RPBE gives O diffusing along the Rh(111)/TiN(111) CSL interface (N termination) (16:13 heterointerface supercell, azimuthal angle 13.9°, misfit strain of -0.4% and -0.4% accommodated in TiN) (remark: the same calculation in r2SCAN missed its lab check; an idealized interface; metastable, as the host can rebuild around the defect) an energy of the interstitial O above the most stable state of O there of 0.74 eV.